## MnNi2PdPt (P21/m)
r2SCAN meta-GGA results
cell volume per atom: 13.2 A^3/atom

## cubic K2CsSb
r2SCAN+rVV10 results
electron density-of-states effective mass: 0.49 mₑ
effective DOS N_c (T = 300 K): 8.7e+18 per cm³
energy separation to the next conduction band: 0.67 eV
effective mass of holes: 1.2 mₑ
density-of-states mass m_d* for holes: 7.1 mₑ
effective DOS N_v (T = 300 K): 4.8e+20 per cm³

## V-Cr-Ga compound V3Cr2Ga (P4/mmm, #123)
r2SCAN meta-GGA results
CIELAB lightness L*: 79
a* (CIELAB colour): -3
CIE b*: -2
C*_ab: 4

## half-Heusler CoNbGe
r2SCAN meta-GGA results
elastic stiffness constant C11: 341 GPa
elastic stiffness constant C12: 122 GPa
elastic stiffness constant C44: 107 GPa

## Sc2TiSnC (scandium titanium tin carbide) (P4/mmm, #123)
r2SCAN meta-GGA results
density of states at the Fermi energy including spin-orbit interaction: 0.50 per eV per atom

## Sc-Zn compound Sc6Zn5 (Immm, #71)
r2SCAN meta-GGA results
cell volume per atom: 19.6 A^3/atom

## MgCd2PuO6 (magnesium cadmium plutonium oxide) (R3, #146)
r2SCAN meta-GGA results
minimum Pu–O interatomic distance: 2.07 Å
minimum Mg–O interatomic distance: 2.08 Å
minimum Cd–O interatomic distance: 2.21 Å

## AgLa3SiS7 (P63, #173)
r2SCAN meta-GGA results
m_e* in the ab plane: 2.0 mₑ
electron effective mass along c: 0.69 mₑ

## SrCs2Br3Cl (Immm, #71)
r2SCAN with spin–orbit coupling results
valence-band spin-splitting energy: 0.00 meV
valence-band spin-splitting constant: 0.00 eV Å
spin-orbit-induced spin splitting in the conduction band: 0.00 meV
linear spin-splitting coefficient of the conduction band: 0.00 eV Å

## Sc2GeSb (Cmcm, #63)
r2SCAN meta-GGA results
⟨ε_2^inter⟩ (800–2500 nm): 22

## La2Ni3RhGe4 (lanthanum nickel rhodium germanide) (P-4m2, #115)
r2SCAN meta-GGA results
Rh 4d electron count per atom (filled states): 8.3
Rh 4d-band center vs. E_F (occupied states): -2.84 eV
Ge 4s electron count per atom (filled states): 1.4
Ge 4s-band center vs. E_F (occupied states): -8.94 eV
Ge 4p electron count per atom (filled states): 2.9
Ge 4p-band center vs. E_F (occupied states): -3.27 eV

## TiP-type ZrAs
r2SCAN meta-GGA results
CIELAB lightness L*: 74
a* (CIELAB colour): 4
CIE b*: 8
C*_ab: 9